Simulation summary

Crystal, Symmetry, System, Functional, Remark, Result
zinc-blende BP, F-43m, "Ti on B's site, charge +1, Ti relaxed off the site, no free-carrier scattering, 1e20 defects/cm³", r2SCAN + T-matrix and Boltzmann transport, this method missed its lab check on dopants that give free carriers, lattice thermal conductivity at 300 K with a boundary scattering length of 20 nm 24.0 W/(m K); lattice thermal conductivity at 300 K with a boundary scattering length of 100 nm 47.7 W/(m K); lattice thermal conductivity at 300 K with a boundary scattering length of 1000 nm 78.6 W/(m K)
"Cu/Ru/Cu trilayer of fcc Cu(111) and hcp Ru(0001), the Ru being 2 atomic planes thick", -, "listed from the bottom up, matched at 13:12:13 surface cells, strained by up to 1.8%, each crystal's close-packed rows turned from the last one's by 16° then 16°, the two leads aligned", r2SCAN, this method missed its lab check; an idealized interface, work of adhesion between the ruthenium and the upper copper 3.32 J/m2
bulk ScF3 crystal, Pm-3m, etch reaction ScF3(s) + HCl(g) → ScF2Cl(g) + HF(g), HSE06-D3(BJ)//r2SCAN+rVV10, only r2SCAN+rVV10 has a lab check's verdict, total reaction energy per atom removed 3.75 eV
InGaZnO4, P2/m, "Sn on In's site next to a vacancy of In, with its cations ordered, in its lowest form at each charge", DD-r2SCAN, the supercell may bias an open shell's anisotropy; not checked against measurements, "∂E^f/∂ε_biax, (001) plane, tensile ε > 0, q = -1, E_F = VBM 69 meV/%; rate of change of formation energy with axial tensile strain, stress applied along [100] only, charge -1, electron chemical potential at the valence band maximum 31 meV/%"
the reaction N2H4* → NH2NH* + H* on Mo(110) precovered with 8.9 Cl per nm², -, 1.12 nm² cell, harmonic transition-state theory on rev-vdW-DF2, "this method missed its lab check on clean surfaces' barriers; the layer rearranges into a higher form than its reference, and a lower one may exist; the barrier may be too high, as the path starts above the reactants' lowest state", "lg(k_fwd/s⁻¹) at 200 °C 4.4; lg(k_fwd/s⁻¹) at 300 °C 6.0; lg(k_fwd/s⁻¹) at 400 °C 7.1; log10 k_b (s⁻¹ per site, unit coverages) at 300 °C 0.4"
gaseous HfCl, -, name: hafnium monochloride, r2SCAN-D4//ωB97X-D3(BJ), "not checked against measurements; not a one-electron transition, so may not be a spectrum's first strong band", vertical electron affinity EA_v 0.62 eV
"2×1-reconstructed Si(001) with unrebonded SB steps, otherwise H-terminated", -, "reaction SiH4(g) → SiH3* + H* (dissociative adsorption) at two neighbouring atoms of a step's edge (bare Si and bare Si), 4.73 nm² cell", transition-state theory on HSE06-D3(BJ)//r2SCAN+rVV10, r2SCAN+rVV10 missed its lab check on barriers; a spin crossing wasn't calculated, "log10[k(800 °C)/s⁻¹], starting from the adsorbed state 10.2"
non-crystalline SiO2 with 4.1 surface OH groups per square nanometer, -, "reaction OH* + Si(OH)(OtBu)3 → C12H27O4Si* + H2O (Si(OH)(OtBu)3 = tris(tert-butoxy)(hydroxy)silane), 1.45 nm² cell, gas at 10 Pa", transition-state theory on HSE06-D3(BJ)//r2SCAN+rVV10, r2SCAN+rVV10 missed its lab check on sticking probabilities; one patch of a glass that a learned potential made; the slab has a lower form; with estimated vibrations, "base-10 logarithm of the per-site net rate in s⁻¹ at 150 °C, assuming no competing reactions -5.2; base-10 logarithm of the per-site net rate in s⁻¹ at 250 °C, assuming no competing reactions -2.6; base-10 logarithm of the per-site net rate in s⁻¹ at 350 °C, assuming no competing reactions -2.6; base-10 logarithm of the per-site net rate in s⁻¹ at 450 °C, assuming no competing reactions -2.7"
Mo self-diffusion along the coincidence interface of Mo(110) with Ta-terminated WC-type TaN(0001), -, "matched at 15:14 surface cells, rotated by 0.4°, TaN strained by 1.4% and -0.7%", r2SCAN, this method missed its lab check; an idealized interface, V_Mo migration barrier along [-111] 1.37 eV; V_Mo migration barrier along [1-12] 1.13 eV
a-Si3N4 with 4.3 NH2/nm² and 4.3 NH/nm², -, "reaction N-H* + TiBr4 → N-TiBr3* + HBr, 1.16 nm² cell, gas at 10 Pa", transition-state theory on rev-vdW-DF2//r2SCAN+rVV10, not checked against measurements; its edge-sharing tetrahedra may be unusually reactive; one patch of a glass that a learned potential made; the adsorbed by-product has given its proton to another atom; the slab has a lower form, −k_B d ln k_des/d(1/T) of the gaseous product at 250 °C 0.51 eV; log10 k_des (k_des in s⁻¹) for the gaseous product at 250 °C 11.3
oxygen vacancy (V_O) close to the interface between amorphous HfO2 and amorphous InGa3Zn2O8, -, "2.5 Å into the amorphous InGa3Zn2O8 from interface 1, at a site bonded to 2 Ga + 1 In", HSE06, one site in one model; one charge is only metastable; the glass itself may hold the carrier; includes a wider rearrangement of the stack; not converged with the cell's size; a lower structure may be missing; this method missed its lab check; includes rebonding, "vertical CTL (+1 → +2) referenced to the VBM of a-InGa3Zn2O8 2.06 eV; reorganisation energy released in charge state +2 after vertical charge transition from +1 1.17 eV; total mass-weighted displacement, +2/+1 6.1 amu^½ Å"
Ta2Si, "I4/mcm, #140", Si(Ta), r2SCAN + defect scattering theory, not checked against measurements; spin-orbit coupling would change it, "direction-averaged residual resistivity per atomic percent in the dilute limit 32.9 μΩ cm per at.%; dρ_0,a/dc (c → 0) 36.8 μΩ cm per at.%; dilute-limit defect resistivity per at.% for current along c 25.1 μΩ cm per at.%"
NiAl, Pm-3m, "free-standing 3.04 nm thick (110) film, 15 atomic layers, with 8.6 H atoms/nm² adsorbed in an ordered layer on the top face, 300 K, current along [1-10]", PBEsol on rescaled r2SCAN geometries, not checked against measurements, Sharvin conductance per unit width with E_F shifted by -0.2 eV 27.1 G₀/nm; Sharvin conductance per unit width with E_F shifted by -0.1 eV 26.9 G₀/nm; Sharvin conductance per unit width with E_F shifted by +0.1 eV 28.7 G₀/nm; Sharvin conductance per unit width with E_F shifted by +0.2 eV 27.8 G₀/nm
a-Hf2Si2O5N2, -, "reaction Si-N + NH3 → Si-NH2 + H-N of one molecule with one Si-N bond, mean over 3 typical bonds", r2SCAN on r2SCAN+rVV10 geometries, "barely checked against measurements; a learned potential made the glass; probably about 0.2 eV too low, to judge by coupled cluster on molecules; the search is unsure in glasses with a metal; at some sites the attacked bond doesn't fully break; at some sites a higher saddle may lie on the way", energy of the activated complex relative to the free gas and the bare glass 2.45 eV
gaseous RhI, -, name: rhodium monoiodide, ωB97X-D3(BJ), -, zero-point vibrational energy (ZPVE) 0.014 eV; harmonic vibrational frequency 226 cm^-1
"Σ3 CSL asymmetric tilt boundary in bcc Ta (GB planes (55-4) and (-1-18), rotation axis [1-10])", -, -, r2SCAN + Landauer transport, this method missed its lab check, AR 0.516 fΩ m²; mean electron reflection probability for incidence from the (55-4) grain 46.7 %; mean electron reflection probability for incidence from the (-1-18) grain 48.0 %; area-normalized Landauer conductance 0.9171 ×10¹⁵ S/m²
the gas-phase reaction InEt2(hmds) + NH3 → InEt(NH2)(hmds) + C2H6, -, hmds: bis(trimethylsilyl)amido, CCSD(T)//PBE0-D3(BJ), not checked against measurements, ΔH(298 K) of reaction -37.8 kJ/mol
"P21/c Hf0.5Zr0.5O2 with 6.25% of the cations replaced by Ca, charge-balanced by O vacancies at 3.12% site concentration", -, "stress-free, one quasi-random Hf15Zr15Ca2O62 cell", PBEsol, not checked against measurements, calculated energy band gap (counting any defect levels) 3.73 eV
stack of two identically oriented HfS2 monolayers in the AbC BcA arrangement, -, "sites lettered from the bottom, anions in capitals", rev-vdW-DF2, not checked against measurements, calculated energy band gap 1.03 eV
gaseous Se(SH)⁺, -, "triplet, cation of: (sulfanyl)selenium", ωB97M-V//ωB97X-D3(BJ), "the singlet is spin-contaminated, so the true gap may differ much; a ground state's spin is unsure", S–T gap E_singlet − E_triplet (without ZPVE) -0.02 eV
gas-phase reaction Hf(CH3O)3Cp + cyclo[OSiH2OSiH2OSiH2] → Hf(OSiH2OSiH2OSiH2(cyclo[CHCHCHCHCH]))(CH3O)3, -, second reactant: a molecular model of a siloxane ring of three Si; surface modeled: silica, ωB97M-V//ωB97X-D3(BJ), not checked against measurements, "Δ‡H at 298 K (singlet PES, referenced to separated reactants) 122.9 kJ/mol"
a-Al2O3-coated a-In3GaZn2O8, -, "O atom (bonded to 1 Ga at 1.86 Å, 1 Zn at 1.98 Å and 1 In at 2.12 Å; 1.1 Å into the amorphous In3GaZn2O8 from the interface) in a stack", PBEsol ΔSCF on HSE06 geometries, atoms' shifts narrowly missed their lab check; one small model of the interface, O 1s XPS peak shift towards higher binding energy from the average position inside the amorphous In3GaZn2O8 0.12 eV; initial-state ΔBE(O 1s) vs. mean line in the a-In3GaZn2O8 interior -0.08 eV; final-state screening component of the O 1s XPS shift from the mean line in the bulk-like region of the amorphous In3GaZn2O8 0.20 eV
amorphous HfO2 with 6.7 OH per nm², -, "bis(cyclopentadienyl)dimethylhafnium adsorbed on a full inhibitor layer of acetic acid (bound by AcOH + OH* → C2H3O2* + H2O; 6.7 per nm²), 1.19 nm² cell", r2SCAN+rVV10, one patch of a glass that a learned potential made, nearest-neighbour distance from the molecule's H to inhibitor O 2.35 Å; z-position of the precursor Hf relative to the top heavy atom of the undisturbed layer 2.0 Å; net molecular charge in the adsorbed state (Bader partitioning) 0.01 e
ordered Hf0.5Zr0.5O2, "Pc, #7", "Al(Hf)–F(O) pair, polar orthorhombic phase, Hf and Zr in alternate (001) planes, charge 0, on the O site with 2 Hf at 2.04 to 2.13 Å and 1 Zr at 2.17 Å, atom: Al with 5 O at 1.89 to 1.98 Å and 1 F at 1.99 Å, part of the defect", r2SCAN ΔSCF, "such values missed their lab check, which had only other elements", "Al 2p core-level shift with respect to Al_Hf in the -1 charge state 0.32 eV; initial-state component of the Al 2p XPS chemical shift, referenced to aluminum substituting for hafnium in the -1 charge state 0.24 eV; final-state component of the Al 2p CLS (vs. Al_Hf with q = -1) 0.08 eV"
gadolinium-doped wurtzite Al0.75Sc0.25N (8.33% of cation sites), -, "stress-free, one quasi-random Al32Sc12Gd4N48 cell, uniform polarization reversal through the layered hexagonal structure", r2SCAN+rVV10, 4f levels left out, volume per cation at the transition state 22.62 Å^3; c/a at the transition state 1.269; calculated energy band gap (at the transition state) 1.91 eV
SnTaS2, "P6_3/mmc, #194", r2SCAN structure, LAK, -, ⟨v_F⟩ 9.62 ×10⁵ m/s
gaseous MoOBr3, -, name: tribromooxomolybdenum, binary-encounter-Bethe (BEB) theory on Hartree-Fock orbitals with an ωB97M-V threshold, not checked against measurements; its ionization threshold is unsure; Hartree-Fock's electronic state may differ from DFT's, total ionization cross section at an incident electron energy of 70 eV 15.9 Å²; total ionization cross section at an incident electron energy of 100 eV 15.3 Å²; total ionization cross section at an incident electron energy of 200 eV 11.9 Å²; total ionization cross section at an incident electron energy of 500 eV 6.95 Å²; total ionization cross section at an incident electron energy of 1000 eV 4.20 Å²
hydroxylated m-ZrO2(-111) with 4.5 bridging OH/nm², -, "reaction MoCl5 → MoCl4* + Cl* at a full inhibitor layer of trimethoxy(propyl)silane (bound by Si(nPr)(OMe)3 + H* → SiC5H13O2* + CH4O; 2.3 per nm²), 1.33 nm² cell", r2SCAN+rVV10, "not checked against measurements; a surface atom is drawn up, over an unknown barrier; other bonds change too", "reaction energy before product desorption, relative to the separated reactants -0.13 eV"
amorphous InGaO_x (In/Ga = 1/1), -, "O atom (bonded to 4 In; 2.68 Å from the defect) at an O vacancy holding two H (charge 0; as two H on metals; the missing O was bonded to 1 In and 2 Ga; nearest metals Ga at 1.8 Å, In at 2.1 Å, Ga at 2.9 Å, Ga at 3.0 Å and Ga at 3.3 Å)", r2SCAN, not checked against measurements; a learned potential made the glass; includes a lasting rearrangement of the glass; with the core hole its sign may differ, "O 1s binding energy shift in the initial-state approximation, relative to the O mean in the pristine film -0.35 eV; initial-state ΔBE(O 1s) vs. the same atom without the defect -0.14 eV"
first transition state in the aqueous cleavage of the Si-O bond of Si(OH)3-OH by HO2⁻ (keeping its O-O bond), -, "3 further explicit waters, etchant at 1 mol/L, associative path; at this point: Si-O forms", ωB97M-V/SMD//B3LYP-D4, -, Wiberg bond index of the Si–O bond to the leaving group 0.74; IAO charge on the central Si atom 1.89 e; intrinsic atomic orbital (IAO) charge of the departing oxygen -0.94 e; Wiberg bond order (WBO) of the forming silicon–oxygen bond 0.22
amorphous Ta2O5 with 4.7 OH per nm², -, "full inhibitor layer of butylphosphonic acid (bound by BuPO3H2 + OH* → PC4H10O3* + H2O), 1.27 nm² cell, 4.7 molecules per nm²", HSE06-D3(BJ)//r2SCAN+rVV10, r2SCAN+rVV10 missed its lab check on layers' densities and losses; one patch of a glass that a learned potential made; sensitive to the site; the slab has a lower form, layer-averaged reaction energy per molecule -1.33 eV; reaction energy for returning the most weakly bound molecule to the layer -1.08 eV
O interstitial in amorphous In-Ga-O (In:Ga = 1:5), -, "at a site where it rests at charge 0 as a peroxide ion, with O bonded to Ga at 1.96 Å, Ga at 1.98 Å, and O bonded to In at 2.06 Å, In at 2.26 Å, Fermi level at the conduction band minimum, against ½O2", r2SCAN, "a learned potential made the glass; not checked against measurements, and a related check on crystals missed; one site in one model", "defect formation energy, q = 0 0.97 eV; defect formation energy, q = -2 -1.41 eV"